At the a photodiode's simulation (drift-diffusion, with HSE06's gap and AMSET on r2SCAN's bands) level, SrSCl [Immm, No. 71] shows a photodetector bandwidth of 0.27 GHz, a η × f_3dB of 0.01 GHz, a photocurrent density at saturation of 33.3 A/cm² and a quantum efficiency η at λ = 355 nm of 3 %. According to a photodiode's simulation (drift-diffusion, with HSE06's gap and carriers and r2SCAN+rVV10's spectrum), Pb2YSbO6 [C2/c, No. 15] (remark: for evenly absorbed light, since the calculation absorbs none) has a photodetector bandwidth of 6.70 GHz and a photocurrent density at saturation of 14149.9 A/cm². At the a photodiode's simulation (drift-diffusion, with HSE06's gap and AMSET on r2SCAN's bands) level, Bi2S3 [Pnma] shows a photodetector bandwidth of 1.25 GHz, a η × f_3dB of 1.25 GHz, a photocurrent density at saturation of 432.3 A/cm² and a quantum efficiency η at λ = 670 nm of 100 %. According to a photodiode's simulation (drift-diffusion, with HSE06's gap and AMSET on r2SCAN's bands), scheelite-type ZrGeO4 has a photodetector bandwidth of 2.62 GHz, a η × f_3dB of 2.62 GHz, a photocurrent density at saturation of 342.1 A/cm² and a quantum efficiency η at λ = 193 nm of 100 %. According to a photodiode's simulation (drift-diffusion, with HSE06's gap and carriers and r2SCAN+rVV10's spectrum), CdGa4Sb4Se [R3m, No. 160] has a photodetector bandwidth of 132.67 GHz, a η × f_3dB of 114.25 GHz, a photocurrent density at saturation of 46322.1 A/cm² and a quantum efficiency η at λ = 940 nm of 86 %. According to a photodiode's simulation (drift-diffusion, with HSE06's gap and carriers and r2SCAN+rVV10's spectrum), Ra3Sr3Sb2N2 [P63/mmc, No. 194] (remark: for evenly absorbed light, since the calculation absorbs none) has a photodetector bandwidth of 2.86 GHz and a photocurrent density at saturation of 1343.8 A/cm². According to a photodiode's simulation (drift-diffusion, with HSE06's gap and AMSET on r2SCAN's bands), ordered Mg0.75Hg0.25S [P-43m, No. 215] has a photodetector bandwidth of 5.77 GHz, a η × f_3dB of 5.77 GHz, a photocurrent density at saturation of 361.6 A/cm² and a quantum efficiency η at λ = 355 nm of 100 %. At the a photodiode's simulation (drift-diffusion, with HSE06's gap and AMSET on r2SCAN's bands) level, sodium silver oxide (Na3AgO2) [Ibam, No. 72] (wavelength: 248, thickness: 2000, diameter: 50, bias: 3, gap: HSE06, bands: semilocal) shows a photodetector bandwidth of 1.80 GHz, a quantum efficiency η at λ = 248 nm of 100 %, a η × f_3dB of 1.80 GHz and a photocurrent density at saturation of 60.1 A/cm². At the a photodiode's simulation (drift-diffusion, with HSE06's gap and AMSET on r2SCAN's bands) level, sodium indium sulfide (NaInS2) [R-3m, No. 166] shows a photodetector bandwidth of 1.71 GHz, a η × f_3dB of 1.48 GHz, a photocurrent density at saturation of 373.0 A/cm² and a quantum efficiency η at λ = 355 nm of 86 %. According to a photodiode's simulation (drift-diffusion, with HSE06's gap and AMSET on r2SCAN's bands), BaGe4O9 [P321, No. 150] has a photodetector bandwidth of 2.60 GHz, a η × f_3dB of 2.60 GHz, a photocurrent density at saturation of 219.1 A/cm² and a quantum efficiency η at λ = 193 nm of 100 %. At the a photodiode's simulation (drift-diffusion from r2SCAN and HSE06, with an input set by hand) level, orthorhombic MgSiN2 (wavelength: 248, thickness: 2000, diameter: 80, bias: 5, gap: HSE06, bands: semilocal, hole mobility: 5) (remark: with an input set by hand; for evenly absorbed light, since the calculation absorbs none) shows a photodetector bandwidth of 0.74 GHz and a photocurrent density at saturation of 161.7 A/cm². At the a photodiode's simulation (drift-diffusion, with HSE06's gap and carriers and r2SCAN+rVV10's spectrum) level, Ba2Ag2Se3 [C2/m] (remark: for evenly absorbed light, since the calculation absorbs none) shows a photodetector bandwidth of 1.952 GHz and a photocurrent density at saturation of 501.4 A/cm².